First-principles data

ordered Sn0.5Ge0.5O2 (100) (space group Cmmm), 12.9 Å slab; revTPSS; ionization energy: 8.03 eV